According to WC, RhPdCuAl in No. 216 (external pressure of 12 GPa) has a calculated bandgap of 0.00 eV.

At the HSE06 hybrid DFT level, paramontroseite VO2 (strained +5.4% in shear between [001] and [100]) (remark: doubtful) shows a calculated bandgap of 1.20 eV. As measured, unstrained VO2 (phase not stated) has an optical gap of 0.6 eV (threshold of d-d transitions, semiconducting phase, optical absorption).

At the HSE12s level, Cs2Ga2BrCl5 in No. 1 ((001) in-plane biaxial strain of -1%) shows a calculated bandgap of 4.88 eV.

At the DFT-LDA level, Rb2HgO2 in I4/mmm shows a calculated bandgap of 2.06 eV.

At the HSE06 hybrid DFT level, In4Al2As3Sb3 in No. 156 (with the lattice vectors of In4Al2P3Sb3) shows a calculated bandgap of 0.35 eV.

According to PBEsol+DMFT, Co7Ga in No. 225 has a calculated bandgap of 0.00 eV.

At the r2SCAN meta-GGA level, HgPbS2 in P-4m2 (at 0.5 GPa) shows a calculated bandgap of 0.75 eV.

At the M06-SX level, SrY2Al9 in No. 166 shows a calculated bandgap of 0.00 eV.

According to rev-vdW-DF2, Mo2CoB2 in No. 71 ((001) in-plane biaxial strain of +0.5%) has a calculated bandgap of 0.00 eV.

At the HSE03+SOC level, GaInF4 in No. 15 shows a calculated bandgap of 3.03 eV.

At the mBJ level, CuAgAl2S2Se2 in No. 1 shows a calculated bandgap of 2.15 eV.

According to HSE06 hybrid DFT, Hg3CdSe2Te2 in No. 160 (with the lattice vectors of Hg3ZnSe2Te2) has a calculated bandgap of 0.00 eV.

At the B3LYP level, CdHgZn2S4 in No. 156 shows a calculated bandgap of 2.00 eV.

At the r2SCAN meta-GGA level, Ga6N2P2SbAs in No. 1 (with the lattice vectors of Al6N2P2SbAs) shows a calculated bandgap of 0.00 eV.

According to HSE06 hybrid DFT, Sn2Hg3Se2Te3 in R3m has a calculated bandgap of 0.00 eV.

At the DFT-LDA level, V3GaO6 in No. 146 shows a calculated bandgap of 0.00 eV.

According to r²SCAN+SOC, VMo3N4 in No. 164 has a calculated bandgap of 0.00 eV.

According to GLLB-SC, Cs4BaSr3Bi4 in No. 121 ((001) in-plane biaxial strain of +1.6%) has a calculated bandgap of 2.09 eV.

According to sX-LDA, ZnAgRhH6 in F-43m has a calculated bandgap of 2.44 eV.

At the r2SCAN meta-GGA level, Na2PbI4 in No. 65 (+2.4% biaxial strain in (001), no Poisson relaxation) shows a calculated bandgap of 3.33 eV.

According to OFR2, FeCoNi2 in No. 123 ((001) in-plane biaxial strain of +2%) has a calculated bandgap of 0.00 eV.

At the HISS level, AgInSn2 in No. 123 (strained +2.25% in shear between [100] and [001]) shows a calculated bandgap of 0.00 eV.

According to HSE06 hybrid DFT, SrTa2Si2C in P4/mmm (on the lattice of SrMo2Si2C) has a calculated bandgap of 0.00 eV.

According to HSE06+D3(BJ), Ti2SnS5Te in No. 1 has a calculated bandgap of 0.51 eV.

According to DD-RSH-CAM, Ga4Se3S5 in No. 1 ((001) in-plane biaxial strain of +1.2%) has a calculated bandgap of 2.19 eV.

According to MGGAC, Sr4YSc7O16 in No. 6 (external pressure of 8 GPa) has a calculated bandgap of 4.32 eV.

At the HSE06 hybrid DFT level, Mo2P3 in No. 187 ((0001) in-plane biaxial strain of +2.25%) shows a calculated bandgap of 0.00 eV.

According to BLYP, δ-AuSn in P63/mmc (+1% uniaxial strain along [0001]) has a calculated bandgap of 0.00 eV. In the lab, unstrained AuSn (B8_1, P63/mmc) shows a band gap of 0 eV (a metal, no gap).

At the GGA-PBEsol level, cubic perovskite CsTaO3 shows a calculated bandgap of 1.83 eV.

According to DFT-LDA, Al3N2Sb in No. 156 (with the lattice vectors of Al3N2As) has a calculated bandgap of 0.00 eV.

According to r²SCAN0, TiSi2C3 in No. 119 (+1.5% uniaxial deformation along [001], cell otherwise fixed) has a calculated bandgap of 2.51 eV.

According to HSE06 hybrid DFT, Cd4ZnSTe4 in No. 160 ((11-20) in-plane biaxial strain of -1%) has a calculated bandgap of 1.17 eV.